First-principles data

Q: What does transition-state theory on rev-vdW-DF2//r2SCAN+rVV10 (no better than guessing on published processes) give for the initial uptake of dichlorobis(cyclopentadienyl)hafnium after the inhibitor (dimethylamino)trimethylsilane (100 Pa; a full layer wherever it stays) on bare W(110) vs. amorphous Si<sub>3</sub>N<sub>4</sub> (4.3 nm⁻² NH<sub>2</sub>, 4.3 nm⁻² NH) (precursor partial pressure 10 Pa) (remark: this method missed its lab check on sticking probabilities; first steps on ideal surfaces, not a film's selectivity; one patch of a glass that a learned potential made; the reference surface relaxed to a lower form; the slab has a lower form; this approach missed its lab check on selectivity; uptake on W(110) is rough)?
A: The log10 of the uptake selectivity for W(110) over Si<sub>3</sub>N<sub>4</sub> (ratio of rates) at 150 °C is -1.2, the log10 of the uptake selectivity for W(110) over Si<sub>3</sub>N<sub>4</sub> (ratio of rates) at 250 °C is -1.2 and the log10 of the uptake selectivity for W(110) over Si<sub>3</sub>N<sub>4</sub> (ratio of rates) at 350 °C is -1.0.